loss of a C atom from CCF* to the Ir(100) surface, leaving CF* + C* by harmonic transition-state theory on rev-vdW-DF2 (remark: this method missed its lab check on barriers) → 200 °C forward rate constant, log10(k/s⁻¹) 2.9, 300 °C forward rate constant, log10(k/s⁻¹) 4.7, 400 °C forward rate constant, log10(k/s⁻¹) 6.0, log10 of the backward rate constant in site⁻¹ s⁻¹ at 300 °C and unit coverages -2.8
monoclinic HfO2 [P21/c], pair made of substitutional Ba on the Hf site and a F interstitial defect, charge 0, spin 1/2, about C1 symmetry, nucleus: Ba with 1 F at 2.40 Å and 7 O at 2.41 to 2.70 Å, part of the defect, 2.43 Å from the atom with the most spin by DD-PBE0 on HSE06 geometries (remark: a lower, rearranged state exists; the isotropic part lacks core polarization) → isotropic ¹³⁷Ba hyperfine coupling a 90.9 MHz, anisotropic ¹³⁷Ba hyperfine parameter b (A∥ = a + 2b) 53.5 MHz
gas-phase ligand exchange Ti(N(CH3)2)3Cp + AlCl3 → Ti(N(CH3)2)3Cl + AlCpCl2 by transition-state theory with Eckart tunneling on PW6B95-D3(BJ)//ωB97X-D3(BJ) (remark: not checked against measurements; a lower saddle may exist; a far lower saddle may exist; the pair may be trapped as a complex; another path may be far faster) → base-10 logarithm of the limiting high-pressure rate constant k_∞ in cm³ molecule⁻¹ s⁻¹ at 100 °C -15.8, base-10 logarithm of the limiting high-pressure rate constant k_∞ in cm³ molecule⁻¹ s⁻¹ at 200 °C -15.8, base-10 logarithm of the limiting high-pressure rate constant k_∞ in cm³ molecule⁻¹ s⁻¹ at 300 °C -15.8, base-10 logarithm of the limiting high-pressure rate constant k_∞ in cm³ molecule⁻¹ s⁻¹ at 400 °C -15.8
low-density amorphous structure of InGaZnO4 at 5.53 grams per cubic centimetre, Ga atom (bonded to 5 O; 2.34 Å from the defect) at interstitial H (charge +1; as a hydroxyl; nearest metals Ga at 2.3 Å, Zn at 2.4 Å, Zn at 2.5 Å, Zn at 2.5 Å and Ga at 2.9 Å) by r2SCAN (remark: not checked against measurements; a learned potential made the glass; without the cell's charged background, about 0.2 eV higher per unit of positive charge; with the core hole its sign may differ) → Ga 1s XPS binding energy shift (initial-state approximation) referenced to the mean of all Ga sites in the defect-free film 0.00 eV, initial-state Ga 1s core-level shift (CLS) from the same atom's binding energy in the pristine structure 0.36 eV
interstitially incorporated O close to where an amorphous Al2O3 film meets bixbyite-phase In2O3(001), 2.7 Å into the amorphous Al2O3 from interface 2, bonded to 1 Al + 1 In + 1 O at charge +2, bonded to 2 Al + 2 In at charge -2 by HSE06 (remark: one site in one model; one charge is only metastable; includes a wider rearrangement of the stack; the defect moves or rebonds away from this site; not converged with the cell's size; its depth differs with its charge; this method missed its lab check; includes rebonding) → mass-weighted structural difference between the equilibrium geometries in charge states 0 and -2 21.9 amu^½ Å
surface reaction NiCl2* → NiCl* + Cl* on NiAl (110), Al/Ni-terminated, carrying 7.5 Cl per nm² beforehand, 0.94 nm² cell by RPBE//rev-vdW-DF2 (remark: this method puts whole depositions too far uphill; an adsorbed state may be short-lived) → energy of reaction with all species adsorbed separately -1.01 eV
zincblende ZnS, H interstitial defect, net spin 1 μB at charge 0 and 0 μB at charge -1 by DD-r2SCAN (remark: one charge is never the lowest (negative U); such values missed their lab check) → Franck–Condon shift d_FC in charge state 0, from the geometry of charge state -1 0.98 eV, Huang-Rhys parameter for charge state 0, from the relaxed geometry of charge state -1 57, effective vibrational energy ħΩ of the charge 0 state along the 0/-1 configuration coordinate 16 meV, Franck–Condon shift d_FC in charge state -1, from the geometry of charge state 0 1.05 eV, Huang-Rhys parameter for charge state -1, from the relaxed geometry of charge state 0 50, effective vibrational energy ħΩ of the charge -1 state along the 0/-1 configuration coordinate 20 meV
Pt [Fm-3m], iridium replacing platinum at the 60-degree (1/2)⟨110⟩ dislocation, Burgers vector 1/2⟨110⟩, line along ⟨110⟩, glide plane (111), one defect per 8.3 Å of line by PBEsol (remark: the same calculation in r2SCAN missed its lab check in other metals; only the best place tried, as it's hardly bound or is repelled) → dislocation binding energy E_b (E_b > 0 means attraction) 0.00 eV
a-InZnO (In:Zn = 5:1), O atom (of a hydroxyl; neighbours Zn at 1.97 Å (which has 3 O), In at 2.13 Å (6 O), In at 2.36 Å (6 O); H at 1.048 Å; 1.05 Å from the defect) at interstitial H (charge -1; as a hydroxyl; nearest metals Zn at 2.4 Å, In at 2.6 Å, In at 2.6 Å, In at 2.7 Å and In at 2.9 Å) by HSE06 on r2SCAN geometries (remark: such values missed their lab check; a learned potential made the glass; metals trap two of the electrons, and in HSE06 such forms are almost never as stable as charge +1; includes a lasting rearrangement of the glass; the sign means little, as η is near 1) → ¹⁷O quadrupolar coupling constant C_Q 1.63 MHz, EFG tensor asymmetry 0.68
extra O atom at an interstitial site near the amorphous Al2O3/amorphous InGaZn4O7 interface, 6.4 Å into the amorphous InGaZn4O7 from interface 2, bonded to 3 In at charge 0, bonded to 3 In at charge -2, Fermi level at the VBM of amorphous InGaZn4O7, against O2 molecules by HSE06 (remark: one site in one model; the defect moves or rebonds away from this site; not checked against measurements) → formation energy for a defect charge of 0 0.83 eV
a-Si:H with 10 at.% H (H12Si108 model), reaction Si-H + HCl → Si-Cl + H2 of one molecule with one Si-H bond, at one 1.49 Å bond picked as typical, with the attacked Si bonded to 2 H and 2 Si, and the leaving H to 1 Si by rev-vdW-DF2 on r2SCAN+rVV10 geometries (remark: barely checked against measurements; a learned potential made the glass; probably about 0.2 eV too low, to judge by coupled cluster on molecules) → E_a (from the molecule's lowest state next to the bond) -0.01 eV
N on Si's site with added H near the interface of nitrided SiO2 on Si(001), 7.6 Å into the Si from interface 1 by HISS (remark: one site in one model; not checked against measurements) → H binding energy at fixed charge state q = +1 (free-atom reference, positive = bound) 2.35 eV
single Cu adatom at an A step (with a square microfacet) of Ti(0001) by r2SCAN+rVV10 → E(step foot) − E(terrace) -0.688 eV
O-vacancy defect near the HfO2(100) (orthorhombic)/SiO2 (amorphous) interface, 1.8 Å into the orthorhombic HfO2 from interface 2, at a site bonded to 3 Hf by HSE06 (remark: one site in one model; this method missed its lab check) → isotropic hyperfine coupling constant A_iso of the 177Hf nucleus with the most spin density, charge state -1 4.5 MHz
diamond cubic Si [Fd-3m], In on Si's site next to Sn on Si's site, net spin 1 μB at charge 0 and 0 μB at charge -1 by r2SCAN (remark: the pair isn't bound at some charges; this method missed its lab check) → (0/1-) defect level above the top of the valence band 0.22 eV, (0/1-) defect level below the bottom of the conduction band 0.55 eV
MoSi2 [P6222], (10-11)-oriented surface, C40 structure, 17.0 Å slab, relaxed in the 1×1 cell, a cut that shares one atomic plane's atoms between the two sides, with Si outermost on both sides, for the Mo atom 1.61 Å below the outermost atom by r2SCAN (remark: r2SCAN probably overstates the clean faces' magnetism; treated as a metal, though r2SCAN gives it a small gap) → outward displacement from the ideal bulk position -0.02 Å, in-plane displacement from the bulk position 0.07 Å, q_Bader 0.23 e, nearest Mo–Si separation 2.517 Å
reaction of Hf(CH3O)(OH)3 with H2O to form Hf(OH)4 and CH3OH in the gas phase by PW6B95-D3(BJ)//ωB97X-D3(BJ) (remark: the same calculation in ωB97M-V missed its lab check on transition metals' reaction enthalpies) → reaction enthalpy ΔH_r (298 K) 9.7 kJ/mol
monoclinic Ga2O3, pair made of substitutional Fe on the Ga site and substitutional S on the O site, charge +2, spin 5/2, on the O site with 3 Ga at a mean 1.91 Å and the Ga site with 6 O at a mean 2.00 Å, about C1 symmetry, nucleus: O with 2 Ga at 1.85 to 1.87 Å and 1 Fe at 1.94 Å, 1.94 Å from the atom with the most spin by r2SCAN on HSE06 geometries → ¹⁷O quadrupolar coupling constant C_Q 5.49 MHz, N↑ − N↓ in the atom's Voronoi cell 0.141 electrons
extra H atom at an interstitial site near the amorphous HfO2/amorphous In2O3 interface, 0.9 Å into the amorphous In2O3 from interface 1, bonded to 1 O at charge +1, bonded to 1 In at charge -1 by HSE06 (remark: one site in one model; one charge is only metastable; its depth differs with its charge; this method missed its lab check) → +1/-1 CTL referenced to the VBM of amorphous In2O3 3.63 eV, depth of the (+1/-1) defect level below the conduction band edge of amorphous In2O3 -1.59 eV, +1/-1 CTL referenced to the VBM of amorphous HfO2 3.91 eV, depth of the (+1/-1) defect level below the conduction band edge of amorphous HfO2 1.65 eV
gaseous CH3F, name: fluoromethane by binary-encounter-Bethe (BEB) theory on G0W0 levels//ωB97X-D3(BJ) (remark: not checked against measurements) → total electron ionization cross section at 200 eV 3.56 Å², total electron ionization cross section at 500 eV 2.24 Å², total electron ionization cross section at 1000 eV 1.40 Å²
NiSi2 [Fm-3m], substitutional Ti on the Ni site, rich limits set by the pure elements or spontaneous vacancies, ignoring other compounds by r2SCAN (remark: not checked against measurements) → solution energy of Ti under Ni-rich conditions, relative to bulk Ti 1.30 eV, solution energy of Ti under Si-rich conditions, relative to bulk Ti 0.97 eV
the reaction Ru(C6H6)(chd)* → Ru(chd)* + C6H6* on Ru(10-15) precovered with 11.8 H per nm², 1.69 nm² cell, chd: 1,3-cyclohexadiene by optB88-vdW//rev-vdW-DF2 (remark: the same calculation in rev-vdW-DF2 missed its lab check on clean surfaces' barriers) → TS energy vs. gas-phase reactant -2.05 eV
extra H atom at an interstitial site near the amorphous Y2O3/amorphous SiO2 interface, 3.8 Å into the amorphous Y2O3 from interface 1, bonded to 1 O at charge +2, bonded to 3 Y at charge -1 by HSE06 (remark: one site in one model; its depth differs with its charge; this method missed its lab check; includes rebonding) → mass-weighted structural difference between the equilibrium geometries in charge states +1 and -1 8.2 amu^½ Å
(CH3)2NNH2* → CH3N(CH2)NH2* + H* on Mo(110) precovered with 10.7 O/nm², 1.12 nm² cell by RPBE//rev-vdW-DF2 (remark: the layer has a lower arrangement that the search missed; the barrier may be too high, as the path starts above the reactants' lowest state; the layer rearranges into a higher form than its reference, and a lower one may exist) → E_TS(covered) − E_TS(clean), both relative to the gas phase 1.35 eV
bare RuAl(110) surface, surface Ru atom (bonded to 6 Al and 4 Ru, and to Ru of the adsorbate; 0.1 Å above the adsorbate-free surface's top heavy atom) beside intact adsorbed RuCp2, coverage 1.00 per nm² by r2SCAN on r2SCAN+rVV10 geometries (remark: partly dissociated, with a bond stretched by over 18%; at best metastable, as a reacted form is lower) → Q_Bader of Ru (ground state) -1.73 e, Bader charge on Ru in the core-hole state, including the charge of the hole -1.55 e
a-GaZnO (Ga:Zn = 5:1), O atom (bonded to 2 Ga and 1 Zn; 2.60 Å from the defect) at interstitial H (charge +1; as a hydroxyl; nearest metals Ga at 2.4 Å, Ga at 2.5 Å, Ga at 2.9 Å, Ga at 3.1 Å and Zn at 3.3 Å) by r2SCAN (remark: not checked against measurements; a learned potential made the glass; without the cell's charged background, about 0.2 eV higher per unit of positive charge; with the core hole its sign may differ) → O 1s XPS binding energy shift (initial-state approximation) referenced to the mean of all O sites in the defect-free film -0.06 eV, initial-state O 1s core-level shift (CLS) from the same atom's binding energy in the pristine structure 0.10 eV
amorphous In-Zn oxide (In:Zn = 1:3), Zn atom (bonded to 4 O; 2.71 Å from the defect) at an O vacancy (charge +2; the missing O was bonded to 1 In and 3 Zn; nearest metals Zn at 2.3 Å, In at 2.3 Å, Zn at 2.6 Å, Zn at 2.7 Å and Zn at 2.7 Å) by HSE06 on r2SCAN geometries (remark: such values missed their lab check; a learned potential made the glass) → nuclear quadrupole coupling constant C_Q of ⁶⁷Zn 21.1 MHz
Pca2₁ ZrO2 with 3.12% Zn on cation sites, compensated by vacancies on 1.56% of O sites, (001) film at -2% biaxial strain, one quasi-random Zr31ZnO63 cell, uniform polarization reversal with the polar and spacer layers swapping roles by LDA (remark: not checked against measurements) → transition-state energy for polarization switching, relative to the initial polar state 42.9 meV per formula unit, total energy change on polarization reversal with the dopant configuration frozen 26.3 meV per formula unit, spontaneous polarization P_s (half the switched charge along c) 57.2 μC/cm2
pseudomorphic Si0.5Ge0.5/Si(001), Ge atom (bonded to 3 Si at 2.42 to 2.49 Å; 2.0 Å from the defect's centre; 0.8 Å into the Si0.5Ge0.5 from the interface) at a Si vacancy (charge -1; spin moment 1 μB; 2.1 Å into the Si0.5Ge0.5 from the interface) in a stack by PBEsol ΔSCF on HSE06 geometries (remark: atoms' shifts narrowly missed their lab check; one small model of the interface) → germanium 2p chemical shift excluding final-state screening, referred to the average photoemission line inside the Si0.5Ge0.5 without the defect -0.61 eV, contribution of final-state effects to the germanium 2p XPS peak shift from the mean position inside the Si0.5Ge0.5 without the defect -0.18 eV
aqueous Ge(OH)3-OSiH3 + H3PO4 reaction (Ge–O cleavage, SiGe oxide cluster model), 2 further explicit waters, etchant at 1 mol/L, a second alternative to the lowest path found, associative path by LC-ωPBE-D3(BJ)/SMD//B3LYP-D4 (remark: this method missed its lab check) → Gibbs free energy of activation ΔG‡ at 25 °C for the greatest climb from the reactants or any previously reached minimum 47.4 kJ/mol
bare Pnma-NiSi(010) (shortest cell edge along b), N atom (bonded to 2 C and Zr, and to Si of the surface; one of 2 alike) of intact adsorbed ZrCp(NMe2)3, coverage 0.44 per nm² by RPBE ΔSCF on r2SCAN+rVV10 geometries (remark: not checked against measurements; the thin slab distorts; the surface is metastable, as it has a lower form; partly dissociated, with a bond stretched by over 18%) → core-level N 1s binding-energy shift (relative to N bonded to 2 C and Zr in gaseous ZrCp(NMe2)3, a mean over 3 such atoms, after adding the adsorbate-free surface's work function) 0.72 eV
hydroxylated In2O3 (bixbyite) (111), 3.4 bridging OH/nm^2, reaction O-In(NMe2)2* + H2O → O-In(NMe2)(OH)* + HNMe2 (co-reactant's ligand exchange; following O-H* + In(NMe2)3 → O-In(NMe2)2* + HNMe2; the grafted In is bonded to two O of the surface), 1.78 nm² cell by r2SCAN+rVV10 → ZPE shift of the forward reaction barrier, from the adsorbed state 0.04 eV, ZPE contribution to the saddle-point energy relative to the separated reactants 0.13 eV, ZPE correction to the adsorption energy of the unreacted adsorbed state 0.10 eV, zero-point vibrational contribution to the energy of reaction, from isolated reactants to isolated products 0.12 eV